Formula	Symmetry	Functional	Result
monoclinic Li₂P₂Se₆	No. 12	DFT (r2SCAN)	nearest neighbours (P–Se) 2.14 Å; nearest neighbours (Li–Se) 2.70 Å
HfIr6Zn5	Cmmm	DFT (r2SCAN)	nearest neighbours (Ir–Zn) 2.57 Å; nearest neighbours (Hf–Ir) 2.68 Å
triclinic CsOsH₂Br₈	No. 2	r²SCAN+rVV10	nearest neighbours (H–Br) 1.48 Å; nearest neighbours (Os–Br) 2.44 Å; nearest neighbours (Cs–Br) 3.75 Å
tetragonal Mg₅Ag₄Ga₄	No. 87	DFT (r2SCAN)	nearest neighbours (Ag–Ga) 2.68 Å; nearest neighbours (Mg–Ag) 2.71 Å
monoclinic Na₅CmO₅	No. 12	DFT (r2SCAN)	nearest neighbours (Cm–O) 2.09 Å; nearest neighbours (Na–O) 2.24 Å
tetragonal SrPdCuAs₂	No. 129	DFT (r2SCAN)	nearest neighbours (Pd–As) 2.52 Å; nearest neighbours (Cu–As) 2.54 Å; nearest neighbours (Sr–As) 3.32 Å
NbIr7	Fm-3m	DFT (r2SCAN)	nearest neighbours (Ir–Ir) 2.74 Å; nearest neighbours (Nb–Ir) 2.74 Å
C16H13ClN2O3	Cc	r²SCAN+rVV10	nearest neighbours (H–O) 0.97 Å; nearest neighbours (H–N) 1.05 Å; nearest neighbours (C–H) 1.08 Å; nearest neighbours (C–O) 1.25 Å; nearest neighbours (C–N) 1.29 Å; nearest neighbours (C–C) 1.36 Å
FrYPo2	P63/mmc	r²SCAN+rVV10	nearest neighbours (Y–Po) 3.19 Å; nearest neighbours (Fr–Po) 3.89 Å
monoclinic RbNaAgF₆	No. 5	DFT (r2SCAN)	nearest neighbours (Ag–F) 1.92 Å; nearest neighbours (Na–F) 2.24 Å; nearest neighbours (Rb–F) 2.77 Å
CeMn4S8	R-3m	DFT (r2SCAN)	nearest neighbours (Mn–S) 2.40 Å; nearest neighbours (Ce–S) 2.74 Å
C12H9MnO3S	P21/m	r²SCAN+rVV10	nearest neighbours (H–C) 1.08 Å; nearest neighbours (C–O) 1.16 Å; nearest neighbours (C–C) 1.39 Å; nearest neighbours (C–S) 1.71 Å; nearest neighbours (Mn–C) 1.75 Å
orthorhombic Yb₂CdSb₂	No. 36	r²SCAN+rVV10	nearest neighbours (Cd–Sb) 2.82 Å; nearest neighbours (Yb–Sb) 3.11 Å
Sc3CSbN	P-3m1	DFT (r2SCAN)	nearest neighbours (Sc–C) 2.19 Å; nearest neighbours (Sc–N) 2.22 Å; nearest neighbours (Sc–Sb) 3.03 Å
RbNaZrCl6	P-31c	r²SCAN+rVV10	nearest neighbours (Zr–Cl) 2.48 Å; nearest neighbours (Na–Cl) 2.76 Å; nearest neighbours (Rb–Cl) 3.23 Å
Tl2AcSbS4	Imma	r²SCAN+rVV10	nearest neighbours (Sb–S) 2.79 Å; nearest neighbours (Ac–S) 2.96 Å; nearest neighbours (Tl–S) 3.13 Å
tetragonal NbBi₂	No. 140	r²SCAN+rVV10	nearest neighbours (Nb–Nb) 2.97 Å; nearest neighbours (Nb–Bi) 3.04 Å
tetragonal BaLu₂PdO₅	No. 127	DFT (r2SCAN)	nearest neighbours (Pd–O) 2.00 Å; nearest neighbours (Lu–O) 2.18 Å; nearest neighbours (Ba–O) 2.91 Å
orthorhombic NbMoSi	No. 62	DFT (r2SCAN)	nearest neighbours (Mo–Si) 2.47 Å; nearest neighbours (Nb–Si) 2.63 Å
Y2Ag3Ga	Pmm2	DFT (r2SCAN)	nearest neighbours (Ag–Ga) 2.62 Å; nearest neighbours (Ag–Ag) 2.73 Å; nearest neighbours (Y–Ag) 3.14 Å
Cu6FeO8	Fm-3m	r²SCAN+U	nearest neighbours (Cu–O) 1.90 Å; nearest neighbours (Fe–O) 2.18 Å
trigonal KLiReBr₆	No. 163	r²SCAN+rVV10	nearest neighbours (Re–Br) 2.52 Å; nearest neighbours (Li–Br) 2.69 Å; nearest neighbours (K–Br) 3.20 Å
tetragonal ordered CuTe₀.₅S₀.₅	No. 115	DFT (r2SCAN)	nearest neighbours (Cu–S) 2.23 Å; nearest neighbours (Cu–Te) 2.55 Å
trigonal AcMnIO₆	No. 149	DFT (r2SCAN)	nearest neighbours (I–O) 1.89 Å; nearest neighbours (Mn–O) 2.16 Å; nearest neighbours (Ac–O) 2.53 Å